AgLaO2 (R-3m), on the lattice of KLaO2 | LDA | orientationally averaged effective hole mass (harmonic average): 0.966 m_0
trigonal TiSnS4 (No. 156) | AM05 (remark: doubtful) | orientationally averaged effective hole mass (harmonic average): 0.224 m_0
CdBe5Se6 (P3m1) | GLLB-SC | orientationally averaged effective hole mass (harmonic average): 0.588 m_0
tetragonal Ba2ZrPbO6 (No. 123) | PBEsol (remark: doubtful) | orientationally averaged effective hole mass (harmonic average): 1.196 m_0
orthorhombic GeSi2O6 (No. 21), at 6 GPa | PBEsol (remark: doubtful) | orientationally averaged effective hole mass (harmonic average): 2.588 m_0
trigonal In4Te2SeS (No. 156), -3% biaxial strain in the (0001) plane | PBE+D3(BJ) | orientationally averaged effective hole mass (harmonic average): 0.316 m_0 | E(ε) − E(0): 12.72 meV/atom | average in-plane normal stress (+ tensile, − compressive): -2.257 GPa
HfSiC2 (P63mc) | PBE | orientationally averaged effective hole mass (harmonic average): 1.311 m_0
rhombohedral SnHf5N8 (No. 166), -3% biaxial strain in the (0001) plane, other dimensions held | PBE | orientationally averaged effective hole mass (harmonic average): 0.620 m_0 | E(ε) − E(0): 40.54 meV/atom | average in-plane normal stress (+ tensile, − compressive): -16.99 GPa
orthorhombic WMo3Te8 (No. 44) | r²SCAN+rVV10 (remark: doubtful: two programs disagree under rev-vdW-DF2) | orientationally averaged effective hole mass (harmonic average): 1.359 m_0
α-cristobalite silicon(IV) oxide (No. 96), at 5 GPa | PBEsol (remark: doubtful) | orientationally averaged effective hole mass (harmonic average): 1.855 m_0
SrAl2ZrO6 (I-42m) | r2SCAN | orientationally averaged effective hole mass (harmonic average): 1.015 m_0
rhombohedral GeSi5C5Sn (No. 146), +2% biaxial strain in the (0001) plane | MS2 (remark: doubtful) | orientationally averaged effective hole mass (harmonic average): 0.671 m_0
rhombohedral SnGe4STe4 (No. 160), -0.75% biaxial strain in the (11-20) plane | PBE (remark: doubtful) | orientationally averaged effective hole mass (harmonic average): 0.101 m_0
monoclinic KLaSiS4 (No. 11), -1.2% biaxial strain in the (001) plane | r2SCAN (remark: doubtful) | orientationally averaged effective hole mass (harmonic average): 0.671 m_0
tetragonal yttrium orthoniobate (No. 115), at 4 GPa | PBEsol | orientationally averaged effective hole mass (harmonic average): 1.384 m_0
orthorhombic cesium metaniobate (No. 38) | PBEsol (remark: doubtful: it relaxed to a cell whose proportions differ from the given one's by over 8%) | orientationally averaged effective hole mass (harmonic average): 2.325 m_0